First-principles data

Ti on Hf's site next to interstitial H in monoclinic HfO2 in P21/c (net spin 1 μB at charge -2 and 2 μB at charge -3) was studied in HISS (remark: the pair isn't bound at some charges; such values missed their lab check), where its lattice relaxation energy in charge state -2, starting from the relaxed structure of charge state -3 equals 1.11 eV, its Huang–Rhys S of the final charge state -2 after a vertical transition at the geometry of charge state -3 equals 19, its effective harmonic phonon energy of the q = -2 potential energy curve in the -2/-3 configuration coordinate diagram equals 53 meV, its lattice relaxation energy in charge state -3, starting from the relaxed structure of charge state -2 equals 1.08 eV, its Huang–Rhys S of the final charge state -3 after a vertical transition at the geometry of charge state -2 equals 20 and its effective harmonic phonon energy of the q = -3 potential energy curve in the -2/-3 configuration coordinate diagram equals 48 meV. Interstitial Ru in 4H-CSi (net spin 0 μB at charge +2 and 1 μB at charge +1) was studied in HISS (remark: such values missed their lab check), where its lattice relaxation energy in charge state +2, starting from the relaxed structure of charge state +1 equals 0.50 eV, its Huang–Rhys S of the final charge state +2 after a vertical transition at the geometry of charge state +1 equals 7.9, its effective harmonic phonon energy of the q = +2 potential energy curve in the +2/+1 configuration coordinate diagram equals 57 meV, its lattice relaxation energy in charge state +1, starting from the relaxed structure of charge state +2 equals 0.38 eV, its Huang–Rhys S of the final charge state +1 after a vertical transition at the geometry of charge state +2 equals 6.7 and its effective harmonic phonon energy of the q = +1 potential energy curve in the +2/+1 configuration coordinate diagram equals 49 meV. Within r²SCAN, Si on Al's site next to a vacancy of N in wurtzite AlN in P63mc (net spin 1 μB at charge -1 and 0 μB at charge -2, in a metastable form at charge -1) (remark: one charge is never the lowest (negative U); such values missed their lab check) is found to have a lattice relaxation energy in charge state -1, starting from the relaxed structure of charge state -2 of 1.05 eV, a Huang–Rhys S of the final charge state -1 after a vertical transition at the geometry of charge state -2 of 22, an effective harmonic phonon energy of the q = -1 potential energy curve in the -1/-2 configuration coordinate diagram of 42 meV, a lattice relaxation energy in charge state -2, starting from the relaxed structure of charge state -1 of 0.94 eV, a Huang–Rhys S of the final charge state -2 after a vertical transition at the geometry of charge state -1 of 22 and an effective harmonic phonon energy of the q = -2 potential energy curve in the -1/-2 configuration coordinate diagram of 36 meV. Within HISS, La substituting for Zr in monoclinic O2Zr in P2_1/c, monoclinic (net spin 3 μB at charge +2 and 2 μB at charge +1) (remark: the same atoms are lower as another defect; from an extrapolated curve; such values missed their lab check) is found to have a lattice relaxation energy in charge state +2, starting from the relaxed structure of charge state +1 of 1.37 eV and a Huang–Rhys S of the final charge state +2 after a vertical transition at the geometry of charge state +1 of 36.